DFT-HSE06 run on TiPd7 (space group C2/m), Au substituting for Pd (next to 12 Pd), 1 in 28 finished: density of states within about 0.4 eV of the Fermi level = 0.473 states/eV per atom
DFT-PBEsol run on Bi3 Sb3 Te8 (space group C2/m) finished: volume = 33.5 Å³/atom
DFT-r2SCAN run on KGa (space group Pnma), neutral He interstitial, 32-atom cell, Ga-rich finished: formation energy = 0.28 eV
DFT-HSE06 run on Ag1 Rh2 Y5 (space group Fmmm), substitutional Mg impurity at the Ag site, 1 out of 4 finished: substitution energy = 0.70 eV
MACE-MPA-0 (machine-learned potential) run on Cs1 N1 O3 Os1 (space group Pnma), (010) facet, 10.9 Å thick layer finished: surface energy = 0.18 J/m2
SevenNet-0 (machine-learned potential) run on Zr5N5O2 (space group C2/m), neutral Zr vacancy (next to 4 N and 2 O), 36-atom cell, from the pure elements finished: formation energy = 4.86 eV
DFT-HSE06 run on Ge4 Sn1 (space group C2/m), substitutional Sb impurity at the Sn site, 1 out of 6 (remark: doubtful: it includes the strain energy of another functional's geometry) finished: substitution energy = 0.24 eV
DFT (LDA) run on Pd3 Rh1 (space group Pm-3m) finished: density of states within about 0.4 eV of the Fermi level = 1.700 states/eV per atom
DFT-HSE06 run on Zr5Al2Sn (space group Fmmm), neutral Sn-on-Zr antisite (14-fold site), 32-atom cell, from the pure elements (remark: doubtful: it includes the strain energy of another functional's geometry) finished: formation energy = -0.06 eV
HSE06+D3(BJ) run on Hf1 S6 Se2 Zr3 (space group P2/m), substitutional Lu impurity at the Zr site (site 3 of 3), 1 out of 6 (remark: doubtful) finished: computed widest gap near the Fermi level = 1.307 eV
DFT-HSE06 run on TiMo3 (space group Cmmm), (010) surface, 11.2 Å film finished: computed band gap = 0.00 eV
DFT-HSE06 run on B1 Ir4 Mg2 Sc2 (space group I4/mmm), (101) facet, 18.7 Å thick layer (remark: doubtful: it includes the strain energy of another functional's geometry) finished: surface energy = 1.68 J/m2